Simulation summary

Crystal & Symmetry & Case & Functional & Remark & Electron work function [eV] \\
\hline
SrGaSi (strontium gallium silicide) & No. 187 & (11$\bar{2}$0) slab, 16.6 Å thick & r2SCAN+rVV10 & - & 3.79 \\
Ba-Mg-La compound Ba$_{4}$Mg$_{5}$La & No. 123 & (1 1 0) slab, 5.9 Å thick & HSE06 hybrid DFT & - & 2.59 \\
Mo$_{2}$SSe$_{2}$Te & - & Cl atom occupying a S lattice site in a sheet, sublattice concentration 1/6 & r2SCAN meta-GGA & doubtful & 4.14 \\
Ir-Pt compound Ir$_{5}$Pt & No. 123 & (1 1 0) slab, 3.8 Å thick & DFT (PBEsol) & - & 5.85 \\
Ti-Ni-Ga compound Ti$_{5}$NiGa$_{4}$ & No. 123 & (1 1 0) slab, 7.8 Å thick & HSE06 hybrid DFT & - & 4.12 \\
Mg-Pd-Au compound Mg$_{4}$PdAu$_{2}$ & - & (0001) film, thickness ≈ 15 Å, indices referred to the ordered cell, Al substituted for the outermost Mg & rMS-RPBEl & - & 4.32 \\
Ba-Ag-Sn compound Ba$_{2}$Ag$_{2}$Sn & No. 15 & (0 1 0) slab, 9.4 Å thick & r2SCAN meta-GGA & - & 2.69 \\
In$_{6}$P$_{2}$As$_{3}$Sb & No. 10 & (1 1 0) slab, 10.3 Å thick & rMS-RPBEl & - & 4.19 \\